DFT (PBEsol) gives Cu self-diffusion along the Σ13 (431)[-111] symmetric tilt grain boundary in fcc Cu (remark: the same calculation in r2SCAN missed its lab check) a formation energy of a Cu vacancy, E_f^vac of 0.18 eV and an E_f(Cu_i) of 0.14 eV.
RPBE+D4 predicts that Cu self-diffusion along the coincidence interface of Cu(111) with two sheets of 2H-MoS2 (19:12 coincidence cell, rotation angle 6.6°, MoS2 strained by -0.2% and -0.2%) (remark: the same calculation in r2SCAN missed its lab check; an idealized interface) has a formation energy of a Cu vacancy, E_f^vac of 0.72 eV and an E_f(Cu_i) of 1.60 eV.
r2SCAN meta-GGA predicts that Cu self-diffusion along the coincidence interface of Cu(111) with Mo(110) (matched at 10:8 surface cells, rotated by 5.3°, Mo strained by 0.3% and -1.7%) (remark: this method missed its lab check; an idealized interface) has a formation energy of a Cu vacancy, E_f^vac of 0.99 eV and an E_f(Cu_i) of 2.62 eV.